DFT results

According to DFT-r2SCAN, chlorine atom replacing aluminum at the Σ3 [1-10](112) symmetric tilt grain boundary in RhAl of CsCl type (optimal segregation site, A = 0.87 nm² per solute atom) has a closest Cl-Al separation at the solute atom of 2.26 Å, a closest Cl-Rh separation at the solute atom of 2.45 Å, a net atomic charge of the Cl solute (Bader) of -0.71 e and an atomic volume of the Cl solute (Voronoi) of 15.0 Å³.
According to DFT-r2SCAN, Cl substituting for Al at the (112)[1-10] symmetric tilt grain boundary in θ-CuAl2 (most stable site, one solute atom per 0.83 nm²) has a closest Cl-Al separation at the solute atom of 2.29 Å, a closest Cl-Cu separation at the solute atom of 3.03 Å and an atomic volume of the Cl solute (Voronoi) of 19.7 Å³.
According to DFT-r2SCAN, Al-substituting Cl at the [001] symmetric tilt Σ5 (310) grain boundary in CsCl-type IrAl (optimal segregation site, A = 0.85 nm² per solute atom) has a closest Cl-Al separation at the solute atom of 2.24 Å, a closest Cl-Ir separation at the solute atom of 2.34 Å, a net atomic charge of the Cl solute (Bader) of -0.83 e and an atomic volume of the Cl solute (Voronoi) of 16.6 Å³.